Computed values

When YRhGe in Pnma is calculated with r²SCAN, the G-modulus is 61 GPa and the modulus of elasticity is 157 GPa.